SnSi3C4 (P-43m) | PBEsol | compression modulus: 196 GPa
TaNiSi (F-43m) | LDA | compression modulus: 220 GPa
Ti2W2NiCu3 (I4mm) | EAM (force field) (remark: doubtful: it relaxed to a cell whose proportions differ from the given one's by over 8%) | compression modulus: 161 GPa
Li2NbBiO6 (R3) | SevenNet-l3i5 (machine-learned potential) | compression modulus: 67 GPa